With hybrid DFT (HSE06), we obtain for Rb2HgF4 [I4/mmm] a net magnetization of 0.00 μB/atom.
Calculations on Rb5LiO2S [P4/mmm] with r2SCAN+rVV10 yield a net magnetization of 0.00 μB/atom.
With optB86b-vdW, we obtain for Cs2AcTe2 [R-3m] a net magnetization of 0.00 μB/atom.
With DFT (r2SCAN), we obtain for KIn3S4 [I422] a net magnetization of 0.00 μB/atom.